Computed values

At the rev-vdW-DF2 level, the reaction Ru(EtCp)(dmpd)* → Ru(cyclo[C(CH2CH3)CCHCHCH])(dmpd)* + H* on Ru(10-15) precovered with 5.9 O per nm² (1.69 nm² cell, dmpd: 2,4-dimethylpentadienyl) (remark: this method missed its lab check on clean surfaces' barriers; the layer rearranges into a higher form than its reference, and a lower one may exist; the search may have missed a lower arrangement of the layer) shows a reaction barrier measured from the adsorbed reactant of 0.98 eV and a transition-state energy referenced to the vapour-phase reactant of -2.14 eV.